formula  system  functional  energy of cleavage [J/m^2]
rhombohedral tungsten disulfide  2D form, 1 ML  PET-OMat-S+D3(BJ) (machine-learned potential)  0.5